Q: What does transition-state theory on rev-vdW-DF2//r2SCAN+rVV10 give for the reaction O-[C3H9Si]* + Mo(NMe2)4 → O-Mo(NMe2)3* + [C3H9Si]NMe2 (Mo(NMe2)4 = tetrakis(dimethylamido)molybdenum) at a full inhibitor layer of (dimethylamino)trimethylsilane (bound by SiMe3(NMe2) + H* → SiC3H9* + C2H7N; 2.8 per nm²) on OH-terminated amorphous SiO₂ (4.1 OH nm⁻²) (1.45 nm² surface unit cell, gas-phase pressure of 10 Pa) (remark: not checked against measurements; one patch of a glass that a learned potential made; the slab has a lower form; with estimated vibrations)?
A: The log10[k(250 °C)/s⁻¹] for the adsorbed precursor state reacting is -18.4.